First-principles data

the reaction Ta(HBr)NBr3* → TaNBr3* + HBr* on N-terminated ε-TaN(10-11) by rev-vdW-DF2 (remark: this method puts whole depositions too far uphill) → reaction energy with each species adsorbed separately -1.01 eV
splitting of RuH(PF₂)(PF₃)₂* into co-products RuH(PF₃)₂* and PF₂* on the (0001) face of ruthenium by RPBE//rev-vdW-DF2 (remark: this method puts whole depositions too far uphill; a bond is so stretched that an adsorbate may be little more than its pieces; a ligand is bound by another atom than usual) → reaction energy with each species adsorbed separately 0.57 eV
amorphous HfO₂ film surface with an areal OH density of 6.7/nm², reaction O-[C3H9Si]* + Ru(EtCp)2 → O-Ru(EtCp)* + [C3H9Si]EtCp (Ru(EtCp)2 = bis(ethylcyclopentadienyl)ruthenium) at a full inhibitor layer of (dimethylamino)trimethylsilane (bound by SiMe3(NMe2) + H* → SiC3H9* + C2H7N; 2.5 per nm²), less one molecule per cell,, 1.19 nm² cell by rev-vdW-DF2//r2SCAN+rVV10 (remark: not checked against measurements; one patch of a glass that a learned potential made) → reaction energy from the separated reactants to the adsorbed products 2.87 eV, net reaction energy with reactants and products at infinite separation 3.18 eV
amorphous WO₃ slab with a surface OH density of 4.1 per nm², modeling the native oxide on tungsten, reaction O-H* + Ru(EtCp)2 → O-Ru(EtCp)* + EtCpH (Ru(EtCp)2 = bis(ethylcyclopentadienyl)ruthenium) at a full inhibitor layer of butylphosphonic acid (bound by BuPO3H2 + OH* → PC4H10O3* + H2O; 1.4 per nm²), 1.46 nm² cell by rev-vdW-DF2//r2SCAN+rVV10 (remark: not checked against measurements; one patch of a glass that a learned potential made) → reaction energy from the separated reactants to the adsorbed products 0.34 eV